HSE03 predicts that cubic I3KSn has a computed minimum direct energy gap of 0.629 eV.

HSE06@PBE gives BiLi3 in P6_3/mmc a computed minimum direct energy gap of 1.512 eV.